ordered In0.5Ga0.5I [R-3m, No. 166]
functional: r2SCAN with spin–orbit coupling
valence spin splitting: 0.00 meV
valence spin splitting coefficient α: 0.00 eV Å
conduction spin splitting: 0.00 meV
conduction spin splitting coefficient α: 0.00 eV Å

NaZnHSe [R-3m, No. 166]
functional: r2SCAN with spin–orbit coupling
valence spin splitting: 0.00 meV
valence spin splitting coefficient α: 0.00 eV Å
conduction spin splitting: 0.00 meV
conduction spin splitting coefficient α: 0.00 eV Å

AgPS3 [P4_2/mnm, No. 136]
functional: r2SCAN with spin–orbit coupling
valence spin splitting: 0.00 meV
valence spin splitting coefficient α: 0.00 eV Å
conduction spin splitting: 0.00 meV
conduction spin splitting coefficient α: 0.00 eV Å

CsRbHCl [R3m, No. 160]
functional: r2SCAN with spin–orbit coupling
valence spin splitting: 31 meV
conduction spin splitting: 0.00 meV

PSe3Cl [P2_1, No. 4]
functional: r2SCAN with spin–orbit coupling
valence spin splitting: 15 meV
conduction spin splitting: 0.00 meV
conduction spin splitting coefficient α: 0.17 eV Å

Rb2CdP2Se6 [P2_1/c, No. 14]
functional: r2SCAN with spin–orbit coupling
valence spin splitting: 0.00 meV
valence spin splitting coefficient α: 0.00 eV Å
conduction spin splitting: 0.00 meV
conduction spin splitting coefficient α: 0.00 eV Å

BaGe4O9 (barium tetragermanate) [P321, No. 150]
functional: r2SCAN with spin–orbit coupling
valence spin splitting: 0.00 meV
conduction spin splitting: 0.00 meV

CsNaHfSe3 [Cmcm, No. 63]
functional: r2SCAN with spin–orbit coupling
valence spin splitting: 0.00 meV
valence spin splitting coefficient α: 0.00 eV Å
conduction spin splitting: 0.00 meV
conduction spin splitting coefficient α: 0.00 eV Å

Pb2GeBr6 [P-31m, No. 162]
functional: r2SCAN with spin–orbit coupling
valence spin splitting: 0.00 meV
valence spin splitting coefficient α: 0.00 eV Å
conduction spin splitting: 0.00 meV
conduction spin splitting coefficient α: 0.00 eV Å

ordered In0.5Ga0.5F3 [P-31c, No. 163]
functional: r2SCAN with spin–orbit coupling
valence spin splitting: 0.00 meV
valence spin splitting coefficient α: 0.00 eV Å
conduction spin splitting: 0.00 meV
conduction spin splitting coefficient α: 0.00 eV Å

Cu2AuPSe4 [I-42m, No. 121]
functional: r2SCAN with spin–orbit coupling
valence spin splitting: 10 meV
valence spin splitting coefficient α: 0.29 eV Å
conduction spin splitting: 20 meV
conduction spin splitting coefficient α: 1.4 eV Å

Cs2Sr(CO3)2 [R-3m]
functional: r2SCAN with spin–orbit coupling
valence spin splitting: 0.00 meV
valence spin splitting coefficient α: 0.00 eV Å
conduction spin splitting: 0.00 meV
conduction spin splitting coefficient α: 0.00 eV Å

Na2ThUN4 [P2/m, No. 10]
functional: r2SCAN with spin–orbit coupling
valence spin splitting: 0.00 meV
valence spin splitting coefficient α: 0.00 eV Å
conduction spin splitting: 0.00 meV
conduction spin splitting coefficient α: 0.00 eV Å

GaBF4 [I-42m, No. 121]
functional: r2SCAN with spin–orbit coupling
valence spin splitting: 3 meV
conduction spin splitting: 0.00 meV

CaHfSi2O7 [C2]
functional: r2SCAN with spin–orbit coupling
valence spin splitting: 0.00 meV
conduction spin splitting: 0.00 meV

NH4AlF4 (ammonium tetrafluoroaluminate) [P4_2/mbc, No. 135]
functional: r2SCAN with spin–orbit coupling
valence spin splitting: 0.00 meV
valence spin splitting coefficient α: 0.00 eV Å
conduction spin splitting: 0.00 meV
conduction spin splitting coefficient α: 0.00 eV Å